Computed values

compound  space group  case  measured  functional  remark  result
nickel gallium selenide (NiGa2Se4)  P-3m1  T = 300 K  -  r2SCAN+rVV10  -  median vg (heat carriers, lowest-κ direction) 1.3 km s⁻¹; median τ of heat-carrying phonons along the direction of lowest κ 150 ps
(NH4)2SrFe(CN)6·2H2O  C2/c  hole carriers  -  r2SCAN with spin–orbit coupling  The holes are so heavy that they may hop rather than move in bands, which the calculation assumes  Seebeck coefficient at 900 K and a carrier concentration of 1e+18 cm⁻³ 825 μV K⁻¹; Seebeck coefficient at 900 K and a carrier concentration of 1e+19 cm⁻³ 626 μV K⁻¹; Seebeck coefficient at 900 K and a carrier concentration of 1e+20 cm⁻³ 428 μV K⁻¹; Seebeck coefficient at 900 K and a carrier concentration of 1e+21 cm⁻³ 228 μV K⁻¹
lanthanum vanadium nitride (LaVN3)  P1  -  -  r²SCAN  -  average longitudinal optical (LO) phonon energy 56 meV
Y2GeMoO8  I-4  -  -  HSE06  -  ε_inf 4.11; refractive index 2.03; n_max − n_min 0.071; sub-gap reflectivity R 0.115; electronic contribution to the polarizability 17.4 Å³ per formula unit
magnesium gallium rhodium oxide (MgGaRhO4)  Imma  n-type carriers  -  r2SCAN with spin–orbit coupling  The undoped crystal's own electrons and holes change the coefficient by 10 μV/K or more up to 10¹⁸ per cm³ at 900 K, and the second set's often at heavier doping and lower temperature too. Those values hang on the gap, and on giving electrons and holes the same relaxation time. r2SCAN usually makes a gap too narrow. HSE06 gives these bands a gap of 2.60 eV  (PF/τ)_max (300 K, abs(S) ≥ 100 μV/K) 3.1 ×10¹⁰ W/(m K² s); (PF/τ)_max (600 K, abs(S) ≥ 100 μV/K) 33 ×10¹⁰ W/(m K² s)
Ba2MgGe2O7  P-421m  -  -  r²SCAN  -  Frohlich constant for electrons 2.47; conduction-band polaron binding energy 123 meV; electron effective mass including polaronic renormalisation 0.68 m_e; average longitudinal optical (LO) phonon energy 48 meV
Na2MgB4N4H20  I41/a  hole carriers  -  HSE06 with spin–orbit coupling  The holes are so heavy that they may hop rather than move in bands, which the calculation assumes  Seebeck coefficient at room temperature and a carrier concentration of 1e+18 cm⁻³ 761 μV K⁻¹; Seebeck coefficient at room temperature and a carrier concentration of 1e+19 cm⁻³ 563 μV K⁻¹; Seebeck coefficient at room temperature and a carrier concentration of 1e+20 cm⁻³ 364 μV K⁻¹; Seebeck coefficient at room temperature and a carrier concentration of 1e+21 cm⁻³ 167 μV K⁻¹
lithium uranium oxide (Li7UO6)  R3  -  -  r2SCAN+U  -  mass-specific isochoric heat capacity at 298 K 0.678 J/(g K)
CdZnSeS  R3m  -  -  HSE06 with spin–orbit coupling  -  intrinsic Seebeck coefficient at 900 K with DOS scattering -841 μV K⁻¹
AgGaTe2  I-42d  -  Debye temperature = 212 K (chalcopyrite)  r2SCAN+rVV10  -  highest lattice vibrational frequency 217 cm-1; highest LO phonon frequency at Γ 217 cm-1; average phonon frequency 117 cm-1; θD (from mean phonon frequency) 224 K; widest gap in the phonon density of states 46 cm-1; E_ZPE 21.7 meV/atom
barium silver rhodium fluoride (BaAgRhF6)  P312  hole carriers  -  r2SCAN with spin–orbit coupling  The holes are so heavy that they may hop rather than move in bands, which the calculation assumes  Seebeck coefficient at 900 K and a carrier concentration of 1e+18 cm⁻³ 889 μV K⁻¹; Seebeck coefficient at 900 K and a carrier concentration of 1e+19 cm⁻³ 691 μV K⁻¹; Seebeck coefficient at 900 K and a carrier concentration of 1e+20 cm⁻³ 492 μV K⁻¹; Seebeck coefficient at 900 K and a carrier concentration of 1e+21 cm⁻³ 293 μV K⁻¹
wurtzite InN  -  -  -  r2SCAN with spin–orbit coupling  The undoped crystal's own electrons and holes change the coefficient by 10 μV/K or more up to 10¹⁹ per cm³ at 300 K, up to 10²⁰ at 600 K and up to 10²⁰ at 900 K, and the second set's often at heavier doping and lower temperature too. Those values, of which some even have their sign reversed, hang on the gap, and on giving electrons and holes the same relaxation time. r2SCAN usually makes a gap too narrow. HSE06 gives these bands a gap of 0.68 eV  intrinsic conductivity normalised by the relaxation time τ at room temperature 0.33 ×10¹⁸ per Ω m s; intrinsic conductivity normalised by the relaxation time τ at 600 K 1.2 ×10¹⁸ per Ω m s; intrinsic conductivity normalised by the relaxation time τ at 900 K 2.6 ×10¹⁸ per Ω m s